| Crystal | Symmetry | System | Method | Remark | Result | observed |
|---|---|---|---|---|---|---|
| AgGaTe2 | R3m, no. 160 | - | revTPSS | - | DOS within ~0.4 eV of EF 0.257 states/eV per atom | - |
| BaAgSn(001) surface | P2_13, no. 198 | d_slab = 14.5 Å | HISS | - | calculated energy gap 0.0 eV | - |
| Mg3Zn2(100) surface | Immm, no. 71 | d_slab = 6.6 Å | MS0 | doubtful: it includes the strain energy of another functional's geometry | γ_surf 0.9 J m⁻² | - |
| Sr2MgTeO6 | C2/m, no. 12 | Cl_O (5-fold site), 1 of 24 replaced | DFT (r2SCAN) | - | M_tot per cell 1 μB; largest single-site spin moment (m_max) 0.148 μB | - |
| Ca2NiAgC | P4/mmm, no. 123 | B_C, 1 of 6 replaced | DFT (r2SCAN) | - | DOS within ~0.4 eV of EF 0.361 states/eV per atom | - |
| TlCu3S2 | C2/m, no. 12 | - | DFT (r2SCAN) | - | ΔEf -0.3 eV atom⁻¹ | formation enthalpy -159.2 kJ/mol (298 K, EMF) |
| Zr3CuAl3Si2 | P31m, no. 157 | Pb_Al, 1 of 9 replaced | hybrid DFT (HSE06) | - | substitution energy 2.3 eV | - |
| Sc2Zn2O5(10-10) surface | P-3m1, no. 164 | d_slab = 11.0 Å | DFT (r2SCAN) | - | average nearest-neighbor distance ⟨dNN⟩ 2.008 Å; film thickness (nucleus to nucleus) 10.08 Å; minimum nearest-neighbour distance 1.923 Å | - |
| Sc5SnBi4 | I4/m, no. 87 | - | DFT (PBEsol) | without LO-TO splitting | highest phonon wavenumber at q = 0 (without LO–TO splitting) 205 cm⁻¹ | - |
| Sb4SiSe4S4 | Imm2, no. 44 | - | DFT (PBEsol) | - | onset of the high-absorption region (α ≥ 10/μm) 1.544 eV; reflectance R at λ = 589 nm 43.03 %; refractive index at a wavelength of 589 nm 4.614; imaginary refractive index (589 nm) 0.936; refractive index at a wavelength of 193 nm 1.257; imaginary refractive index (193 nm) 1.829 | - |
| AgAl3(101) surface | P4/nmm, no. 129 | d_slab = 11.3 Å | DFT (LDA) | doubtful: it includes the strain energy of another functional's geometry | γ_surf 1.0 J m⁻² | - |
| TaNb2Ge2 | P4/mbm, no. 127 | - | DFT (PBEsol) | - | DOS within ~0.4 eV of EF 0.550 states/eV per atom | - |
| LaNi9In2 | P4/mbm | (100) surface, 4.1 Å film | DFT (PBEsol) | - | net magnetic moment μ 0.2 μB per atom | - |
| Rb2Mo3As3 | P-6m2 | K substituting for Rb (site 1 of 2), 1 in 8 | DFT (r2SCAN) | - | substitution energy 0.1 eV | - |
| K3H2F(100) surface | Immm, no. 71 | d_slab = 5.8 Å | DFT (LDA) | doubtful: it includes the strain energy of another functional's geometry | γ_surf 0.5 J m⁻² | - |
| Sc5Pt4Sn | P4/mmm, no. 123 | Hf_Sc (site 3 of 3), 1 of 20 replaced | optB88-vdW | doubtful: it includes the strain energy of another functional's geometry | substitution energy 0.8 eV | - |
| VCr2Rh5 | I4/mmm, no. 139 | - | DFT (PBEsol) | - | ΔEf -0.2 eV atom⁻¹ | - |
| CdHgSeTe | P3m1, no. 156 | Cl_Se (site 1 of 3), 1 of 9 replaced | WC | doubtful | M_tot per cell 0.404 μB; largest single-site spin moment (m_max) 0.037 μB | - |
| TiTaMo2 | Cmcm, no. 63 | - | SOGGA | doubtful: it includes the strain energy of another functional's geometry | ΔEf -0.1 eV atom⁻¹ | - |
| RhSn4 | Ccce, no. 68 | - | DFT (PBEsol) | - | volume 23 A^3/atom | - |
| La2Pt3NiSi4 | C222, no. 21 | - | DFT (PBEsol) | - | DOS within ~0.4 eV of EF 0.548 states/eV per atom | - |
| Ni7RhPd2 | C2, no. 5 | - | r2SCAN+rVV10 | - | DOS within ~0.4 eV of EF 1.092 states/eV per atom; spin polarization around the Fermi energy -71.42 %; largest single-site spin moment (m_max) 0.910 μB | - |
| YSc6InN8 | C2/m, no. 12 | V_N^0 (next to 5 Sc and 1 Y), 32-atom cell, μi = μi(pure element) | r2SCAN+SOC | doubtful: it includes the strain energy of another functional's geometry | defect formation energy 4.1 eV | - |
| WReS4 | Cm | sheet, 2 layers | r2SCAN+D3(BJ) | - | work function φ 4.4 eV | - |